Computed values

Crystal	Space group	Case	Theory	Remark	Result
HfTiO4	P21/m	neutral O vacancy (next to 2 Hf and 1 Ti), 24-atom cell, from the pure elements	PBE+rVV10L	doubtful: it includes the strain energy of another functional's geometry	formation energy E_f 5.63 eV
WMoS4	P-6m2	V substituting for W, 1 in 4	LAK	doubtful: it includes the strain energy of another functional's geometry	substitution energy E_sub -0.16 eV
monoclinic W2MoS4Se2	Cm	neutral point defect V_Se (next to 1 Mo and 2 W), supercell size: 27 atoms	HSE06@PBE	-	calculated widest gap in the density of states around E_F 1.026 eV; calculated energy separation between the highest filled and lowest empty states 1.026 eV
tetragonal Pb3SnO4	P4mm	point defect Cu_Sn, substitution level 1/4	LDA+U	-	total spin moment per cell 1 μ_B; maximum spin magnetic moment on a single atom 0.591 μ_B